First-principles data

YBi2O4Cl (space group P4/mmm, No. 123), gap: HSE06, wavelength: 589, thickness: 500; an independent-particle absorption spectrum with spin-orbit coupling (PBE, with HSE06's shift); calculated height of the onset of absorption above the band gap with spin-orbit coupling: 0.49 eV; spread of the onset of absorption between polarisations with spin-orbit coupling: 0.46 eV; absorption coefficient at 589 nm with spin-orbit coupling: 0.00 per μm; limiting solar efficiency of a film 500 nm thick with spin-orbit coupling: 6.4 %; refractive index at 589 nm with spin-orbit coupling: 2.43; birefringence at 589 nm with spin-orbit coupling: 0.132
Sr3YSbTe3 (space group P4/mmm, No. 123), gap: HSE06, wavelength: 589, thickness: 500; an independent-particle absorption spectrum with spin-orbit coupling (r2SCAN, with HSE06's shift); calculated height of the onset of absorption above the band gap with spin-orbit coupling: 0.00 eV; refractive index at 589 nm with spin-orbit coupling: 3.12; birefringence at 589 nm with spin-orbit coupling: 0.163
Hg6(PF6)Te4F3 (space group R3, No. 146), gap: HSE06, wavelength: 589, thickness: 500; an independent-particle absorption spectrum with spin-orbit coupling (r2SCAN, with HSE06's shift); calculated height of the onset of absorption above the band gap with spin-orbit coupling: 0.11 eV; refractive index at 589 nm with spin-orbit coupling: 2.12; birefringence at 589 nm with spin-orbit coupling: 0.014
KSbBr4 (space group Pnna), gap: HSE06, wavelength: 589, thickness: 500; an independent-particle absorption spectrum with spin-orbit coupling (r2SCAN, with HSE06's shift); calculated height of the onset of absorption above the band gap with spin-orbit coupling: 0.04 eV; refractive index at 589 nm with spin-orbit coupling: 2.22; birefringence at 589 nm with spin-orbit coupling: 0.113
Sb4O5 (space group Imm2, No. 44), gap: HSE06, wavelength: 589, thickness: 500; an independent-particle absorption spectrum with spin-orbit coupling (r2SCAN, with HSE06's shift); calculated height of the onset of absorption above the band gap with spin-orbit coupling: 0.09 eV; refractive index at 589 nm with spin-orbit coupling: 2.30; birefringence at 589 nm with spin-orbit coupling: 0.008
Sr4Al6O12Te sodalite, gap: HSE06, wavelength: 589, thickness: 500; an independent-particle absorption spectrum with spin-orbit coupling (r2SCAN, with HSE06's shift); calculated height of the onset of absorption above the band gap with spin-orbit coupling: 0.04 eV; refractive index at 589 nm with spin-orbit coupling: 1.77; birefringence at 589 nm with spin-orbit coupling: 0.000
SeBr2Cl2 (space group I-42m, No. 121), gap: HSE06, wavelength: 589, thickness: 500; an independent-particle absorption spectrum with spin-orbit coupling (r2SCAN, with HSE06's shift); calculated height of the onset of absorption above the band gap with spin-orbit coupling: 0.11 eV; refractive index at 589 nm with spin-orbit coupling: 2.50; birefringence at 589 nm with spin-orbit coupling: 0.212
Na4TiSe4 (space group Pnma, No. 62), gap: HSE06, wavelength: 589, thickness: 500; an independent-particle absorption spectrum with spin-orbit coupling (r2SCAN, with HSE06's shift); calculated height of the onset of absorption above the band gap with spin-orbit coupling: 0.01 eV; refractive index at 589 nm with spin-orbit coupling: 2.35; birefringence at 589 nm with spin-orbit coupling: 0.055